Computed values

Calculations on Al2RuTi (space group F-43m, #216) (+0.75% biaxial strain in the (111) plane) with ωB97X yield a calculated E_g of 4.5 eV.

With DFT (LDA), we obtain for Na2SiSe3 (space group Cmc21) (-0.5% biaxial strain in the (001) plane) a calculated E_g of 2.0 eV.

With OFR2, we obtain for PtVSe3Te (space group Cm, #8) a calculated E_g of 0.0 eV.

Calculations on Al3Ir2 (space group P63/mmc, #194) (at 6 GPa) with DFT-r2SCAN yield a calculated E_g of 0.0 eV.

Calculations on HgMgSe2 (space group R3m, #160) with revTPSS yield a calculated E_g of 0.4 eV.

With HSE12s+SOC, we obtain for Ir4VSi5 (space group P3m1, #156) a calculated E_g of 0.0 eV.

With DFT-HSE06, we obtain for tetragonal Rh2MnSb a calculated E_g of 0.0 eV.

With DFT-HSE06, we obtain for Mg2Zn3S5 (space group Imm2) (-1% uniaxial strain along [010]) a calculated E_g of 3.7 eV.

Calculations on Mg3Cd3SSe5 (space group Cm, #8) with B3LYP yield a calculated E_g of 2.8 eV.

With DFT-HSE06, we obtain for B5Al3PSb7 (space group Pmm2, #25) (remark: doubtful) a calculated E_g of 0.4 eV.

Calculations on Ga3Rh4Zr (space group R-3m, #166) (-2% biaxial strain in the (0001) plane) with DFT-PBEsol yield a calculated E_g of 0.0 eV.

Calculations on Sc6AsP2Sb3 (space group C2/m) (-1.5% biaxial strain in the (010) plane, other dimensions held) with DFT-HSE06 yield a calculated E_g of 0.0 eV.

With DFT-HSE06, we obtain for Sc6TeO12 (space group R-3, #148) (at 12 GPa) a calculated E_g of 5.9 eV.

Calculations on Zn2Cd3Se2Te3 (space group R3m, #160) with DFT-HSE06 yield a calculated E_g of 1.2 eV.

Calculations on Ag2BeGeTe3S (space group P1, #1) with DFT (LDA) yield a calculated E_g of 0.3 eV.

Calculations on CoFeSi (space group Pnma, #62) (at 7.5 GPa) with DFT-r2SCAN yield a calculated E_g of 0.0 eV.